Computed values

Formula, Symmetry, Case, Functional, Remark, Result
Al7BN8, "Cm, No. 8", "Al_i, defect formation energy minimized over growth conditions", r²SCAN with HSE06 band edges, -, E_form at the VBM (q = +3) -4.93 eV; E_form at the VBM (q = +2) -2.84 eV; E_form at the VBM (q = +1) 0.72 eV; E_form at the VBM (q = 0) 4.97 eV
Dy2O3, Ia-3, "Cr on Dy's site, site 8a at 0 0 0", r²SCAN with HSE06 band edges, -, photoluminescence linewidth at 300 K for recombination of a conduction-band electron with the defect in charge state +1 0.64 eV
LaAlO3, R-3c, "Br migration by the interstitial mechanism, rhombohedral, charge +1", HSE06, -, 3D migration barrier 1.89 eV
Ca3AlO, "Pm-3m, No. 221", "(111) surface plane, Ca3Al termination above O", r2SCAN, -, electron work function 3.6 eV
BaP10, "Cmc21, No. 36", small electron polaron, r2SCAN, no self-trapped carrier was found, trapping energy E_trap 0.00 eV
HfFeP, Pnma, "(100) surface, ending in half a plane of Hf over Fe", r2SCAN, -, electron work function 3.9 eV
TiAsTe, Immm, "(013) surface, ending in Te over Ti, As and Te", r2SCAN, -, E_surf 0.8 J/m2
hexagonal lanthanum oxide, "P-3m1, No. 164", V_La-H_i, r2SCAN, the host may rearrange around v_La–H_i(0), (2-/0) level relative to the valence band maximum 0.65 eV
SrAg2SiS4, "I222, No. 23", "La_Sr, defect formation energy minimized over growth conditions", r²SCAN with HSE06 band edges, further charges may be stable, E_form at the VBM (q = +1) 0.47 eV
MgMoTeO6, P21212, "N on O's site, site 4c at 0.23 0.17 0.21", r²SCAN+rVV10 with HSE06 band edges, further charges may be stable, (1+/3+) level relative to the valence band maximum 0.99 eV; (1+/3+) level's depth below the conduction band minimum 3.20 eV; (0/1+) level relative to the valence band maximum 1.24 eV; (0/1+) level's depth below the conduction band minimum 2.96 eV; (1-/0) level relative to the valence band maximum 1.39 eV; (1-/0) level's depth below the conduction band minimum 2.80 eV
CuC2N3, Cmcm, Cu vacancy, r²SCAN+rVV10 with HSE06 band edges, -, (1-/0) level relative to the valence band maximum 1.39 eV; (1-/0) level's depth below the conduction band minimum 2.01 eV
LuFe2Si2, "I4/mmm, No. 139", "(103) surface plane, Fe termination above Si", r2SCAN, -, scalar surface stress ½ Tr f (positive if tensile) 0.6 N/m
Cu2SiTe3, "Cc, No. 9", "(11-1) surface plane, 2 Te termination above CuSi, from the bulk band edges", r²SCAN+rVV10, -, ionization energy 4.6 eV
YCo2RhSi2, "Imma, No. 74", "(011) surface plane, half a plane of Co termination above Y", r2SCAN, -, scalar surface stress ½ Tr f (positive if tensile) 1.4 N/m
SmTl3, Pm-3m, "(110) surface, ending in half a plane of Tl over SmTl", r2SCAN, -, electron work function 3.8 eV
BaCu(SeO3)2, "Pmn21, No. 31", "(100) surface plane, Se termination above O, from the bulk band edges", HSE06, -, conduction band minimum below the vacuum level 2.8 eV
2H-tungsten disulfide, -, "Mo_W, defect formation energy minimized over growth conditions", r²SCAN+rVV10 with HSE06 band edges, -, E_form at the VBM (q = 0) -0.03 eV; E_form at the VBM (q = -1) 1.91 eV
BaP4Te2, "Pnma, No. 62", "(101) surface plane, half a plane of Te termination above Ba, from the bulk band edges", HSE06, -, ionization energy 4.7 eV
AgCr2Te4, "Fd-3m, No. 227", "(111) surface plane, half a plane of Cr termination above Ag", r²SCAN+rVV10, -, electron work function 4.8 eV
Zr3O3N2, "Cmcm, No. 63", Zr_i, r²SCAN with HSE06 band edges, further charges may be stable, emission bandwidth at 300 K for hole capture by a center of charge +3 0.54 eV
SrCrO4, I41/a, Li on Sr's site, r²SCAN with HSE06 band edges, -, (1-/1+) level relative to the valence band maximum 1.06 eV; (1-/1+) level's depth below the conduction band minimum 2.79 eV
LaNi3, R-3m, "La and Ni on each other's sites, charge: 0", r2SCAN, -, formation energy of a close antisite pair 1.61 eV
In5S8, "F-43m, No. 216", "(111) surface plane, half a plane of In termination above 3 S and, on the other side, half a plane of In termination above In and 4 S", r2SCAN, -, average surface energy of the two slab faces 0.20 J/m2; mean direction-averaged surface stress (tensile positive) -0.2 N/m
Zr2N2S, P-3m1, "neutral S vacancy, S-rich", r2SCAN, -, energy of formation 3.9 eV
Sr3As4, "Fdd2, No. 43", -, r²SCAN+rVV10, -, formation energy relative to the convex hull 0.0 meV per atom; E_coh 3.75 eV atom⁻¹; density 4.72 g/cm3
γ-orthorhombic boron, -, "Si_B, 4g site at (0.33, 0.98, 0)", r²SCAN with HSE06 band edges, further charges may be stable, (0/1+) level relative to the valence band maximum 2.17 eV; (0/1+) level's depth below the conduction band minimum 0.04 eV
Li2MgBr4, "Cmmm, No. 65", "V_Br, 4g site at (0.26, 0, 0)", r²SCAN with HSE06 band edges, -, "zero-phonon line for hole capture in charge state 0 4.48 eV; structural relaxation energy after a defect of charge 0 captures a hole 1.53 eV; mean energy of the phonons coupled to hole capture by a centre of charge 0 28 meV; HR factor S, lower limit (h⁺ capture, charge state 0) 54.9; classical NMP hole-capture barrier (initial charge state 0) 1.43 eV; peak photon energy emitted if hole capture by the 0 charge state is radiative 2.95 eV"
TiGeO4, "I-4m2, No. 119", "(112) surface plane, 2 O termination above TiGe", r2SCAN, -, E_surf 1.1 J/m2
bixbyite In2O3, Ia-3, Si on In's site next to a vacancy of O, HSE06, shallow levels aren't counted, equilibrium charge state over the whole gap 3 e
AlTiN2, "P4/mmm, No. 123", "(100) surface plane, half a plane of TiN termination above AlN", r2SCAN, -, change in distance of the outermost Ti atoms from the slab midplane on relaxation -0.21 angstrom; change in distance of the outermost N atoms from the slab midplane on relaxation -0.14 angstrom
titanium aluminum carbide 312 MAX phase, -, "(10-10) surface plane, half a plane of TiAl termination above TiC", r2SCAN, -, scalar surface stress ½ Tr f (positive if tensile) 0.4 N/m
PtxNi1−xGe (x = 0.5), "Pnma, No. 62", random-alloy phase, r2SCAN, -, average volume per atom 15 Å³ per atom